Calculated properties

With HSE06 on r2SCAN geometries, we obtain for a Ga atom (bonded to 5 O at 1.84 to 2.20 Å) in a-Ga-Zn-O (cation ratio Ga:Zn = 1:1) (quenched, defect-free, sample ID 6) (remark: such values missed their lab check; a learned potential made the glass) a nuclear quadrupole coupling constant C_Q of ⁷¹Ga of 23.2 MHz. Calculations on a Ga atom (bonded to 4 O; 3.34 Å from the defect) at an O vacancy (charge +2; the missing O was bonded to 3 Ga; nearest metals Ga at 1.7 Å, Ga at 2.0 Å, Ga at 2.8 Å, Ga at 3.3 Å and Ga at 3.3 Å) in amorphous Ga2O3 with LAK on r2SCAN geometries (remark: such values missed their lab check; a learned potential made the glass; includes a lasting rearrangement of the glass; the sign means little, as η is near 1) yield a nuclear quadrupole coupling constant C_Q of ⁷¹Ga of 19.9 MHz. Calculations on a Ga atom (bonded to 4 O; 3.81 Å from the defect) at interstitial H (charge -1; as a hydroxyl; nearest metals Ga at 2.5 Å, In at 2.7 Å, Ga at 2.7 Å, Ga at 2.9 Å and Ga at 2.9 Å) in a-In-Ga-O (cation ratio In:Ga = 1:5) with HSE06 on r2SCAN geometries (remark: such values missed their lab check; a learned potential made the glass; metals trap two of the electrons, and in HSE06 such forms are almost never as stable as charge +1) yield a nuclear quadrupole coupling constant C_Q of ⁷¹Ga of 13.6 MHz. Calculations on a Ga atom (neighbours O at 1.92, 1.96 and 1.99 Å; H at 1.61 and 1.87 Å; nearest metal Ga at 3.02 Å; 1.61 Å from the defect) at an O vacancy holding two H (charge 0; as two H on metals; the missing O was bonded to 2 Ga and 1 Zn; nearest metals Ga at 1.7 Å, Ga at 1.9 Å, Zn at 2.0 Å, Ga at 3.0 Å and Ga at 3.2 Å) in a-Ga-Zn-O (cation ratio Ga:Zn = 5:1) with LAK on r2SCAN geometries (remark: such values missed their lab check; a learned potential made the glass) yield a nuclear quadrupole coupling constant C_Q of ⁷¹Ga of -27.4 MHz and a η (EFG) of 0.80. Calculations on a Ga atom (bonded to 4 O; 3.42 Å from the defect) at an O vacancy with one H 3.4 Å away (charge -1; as H on metal; the missing O was bonded to 2 In, 1 Ga and 1 Zn; the metals nearest to the vacant site are In at 1.5 Å, In at 1.8 Å, In at 2.6 Å, In at 2.8 Å and Ga at 3.4 Å) in amorphous oxide with a metal composition of In:Ga:Zn = 2:3:1 with LAK on r2SCAN geometries (remark: such values missed their lab check; a learned potential made the glass; metals trap two of the electrons, and in HSE06 such forms are almost never as stable as charge +1; the sign means little, as η is near 1) yield a nuclear quadrupole coupling constant C_Q of ⁷¹Ga of -14.7 MHz. Calculations on a Ga atom (bonded to 4 O; 2.44 Å from the defect) at interstitial H (charge -1; as a hydroxyl; nearest metals Ga at 2.4 Å, Ga at 2.4 Å, Ga at 2.6 Å, Ga at 2.9 Å and Ga at 3.0 Å) in a-Ga-Zn-O (cation ratio Ga:Zn = 2:1) with LAK on r2SCAN geometries (remark: such values missed their lab check; a learned potential made the glass; metals trap two of the electrons; includes a lasting rearrangement of the glass) yield a nuclear quadrupole coupling constant C_Q of ⁷¹Ga of 22.4 MHz. Calculations on a Ga atom (bonded to 4 O; 3.75 Å from the defect) at an O vacancy (charge +2; the missing O was bonded to 2 Ga and 1 Zn; nearest metals Ga at 2.3 Å, Zn at 2.4 Å, Ga at 2.6 Å, Ga at 3.5 Å and Ga at 3.6 Å) in amorphous In-Ga-Zn oxide (In:Ga:Zn = 1:4:1) with LAK on r2SCAN geometries (remark: such values missed their lab check; a learned potential made the glass) yield a nuclear quadrupole coupling constant C_Q of ⁷¹Ga of 11.3 MHz. Calculations on a Ga atom (with a share of the trapped electrons; neighbours O at 1.92, 1.95 and 2.04 Å; nearest metal In at 2.70 Å; 4.02 Å from the defect) at interstitial H (charge -1; as a hydroxyl; nearest metals Ga at 2.3 Å, In at 2.3 Å, In at 2.6 Å, In at 2.9 Å and Ga at 2.9 Å) in amorphous oxide with a metal composition of In:Ga:Zn = 3:2:1 with HSE06 on r2SCAN geometries (remark: such values missed their lab check; a learned potential made the glass; it may ionize in a larger cell; metals trap two of the electrons, and in HSE06 such forms are almost never as stable as charge +1) yield a nuclear quadrupole coupling constant C_Q of ⁷¹Ga of -20.7 MHz and a η (EFG) of 0.73. Calculations on a Ga atom (bonded to 4 O; to 5 O without the defect; 1.90 Å from the defect) at an O vacancy (charge 0; the missing O was bonded to 2 Ga and 2 Zn; nearest metals Ga at 1.5 Å, Zn at 1.5 Å, Ga at 1.9 Å, Zn at 2.9 Å and Ga at 3.5 Å) in amorphous Ga-Zn oxide (Ga:Zn = 1:2) with HSE06 on r2SCAN geometries (remark: such values missed their lab check; a learned potential made the glass) yield a nuclear quadrupole coupling constant C_Q of ⁷¹Ga of -14.8 MHz. With r²SCAN, we obtain for a Ga atom (bonded to 4 O at 1.80 to 1.90 Å) in amorphous oxide with a metal composition of In:Ga:Zn = 1:1:2 (quenched, defect-free, sample ID 7) (remark: such values missed their lab check; a learned potential made the glass; the sign means little, as η is near 1) a nuclear quadrupole coupling constant C_Q of ⁷¹Ga of 13.7 MHz and a η (EFG) of 0.90. Calculations on a Ga atom (bonded to 5 O at 1.83 to 2.00 Å) in a-In-Ga-O (cation ratio In:Ga = 1:2) (quenched, defect-free, sample ID 4) with r²SCAN (remark: such values missed their lab check; a learned potential made the glass) yield a nuclear quadrupole coupling constant C_Q of ⁷¹Ga of -13.9 MHz and a η (EFG) of 0.62. Calculations on a Ga atom (bonded to 4 O at 1.79 to 1.91 Å) in a-In-Ga-O (cation ratio In:Ga = 1:1) (quenched, defect-free, sample ID 7) with r²SCAN (remark: such values missed their lab check; a learned potential made the glass) yield a nuclear quadrupole coupling constant C_Q of ⁷¹Ga of 20.8 MHz and a η (EFG) of 0.75.